Compound & Symmetry & Case & Functional & Remark & Formation energy with Fermi level at valence band top (charge +1) [eV] & Formation energy with Fermi level at valence band top (charge -1) [eV] \\
\hline
AgBiSCl$_2$ & Cmcm & chlorine vacancy defect (Vac$_{\mathrm{Cl}}$), in the growth that favours it most & r²SCAN with HSE06 band edges & further charges may be stable & -0.72 & 2.60 \\